r2SCAN+D3(BJ)-ATM predicts that a neutral interstitial hydrogen atom (H_i) in rhombohedral Pd2 Y3 (R-3) (Y-rich case, periodic cell with 30 atoms) has an E_form of -0.95 eV.

HSE predicts that the double perovskite Sr2CuWO6 (100) surface (film thickness 5.4 Å) (remark: doubtful: it includes the strain energy of another functional's geometry) has a surface energy σ of 0.78 J m-2.

BEEF-vdW predicts that a neutral lutetium monovacancy (V_Lu) (next to 6 Se) in cubic ordered LuSe0.75S0.25 (Pm-3m) (pure-element reservoirs, 32-atom supercell) (remark: doubtful: it includes the strain energy of another functional's geometry) has an E_form of -1.13 eV.

LDA gives a thin film exposing the (001) face of Mg2 Ni1 Y1 (around 12 Å in thickness, indices relative to the ordered structure's axes, outermost Mg exchanged for In) a work function of 4.24 eV.

MS1 gives the monoclinic Ag2 Cr2 S6 Si1 (010) surface (C2/m) (film thickness 15.4 Å) (remark: not the ground state) an E_vac − E_CBM of 4.19 eV.

HSE predicts that the monoclinic Mn1 V10 (100) surface (C2/m) (film thickness 6.9 Å) (remark: doubtful: it includes the strain energy of another functional's geometry) has a surface energy σ of 2.98 J m-2.

r²SCAN gives the cubic Sn1 Zr3 (111) surface (Pm-3m) (film thickness 10.2 Å) a DOS within ~0.2 eV of EF of 1.086 states/eV per atom.

GGA-PBEsol predicts that orthorhombic Co1 Ge1 Ni1 (Pmc21) has a cell volume per atom of 11.2 Å³/atom.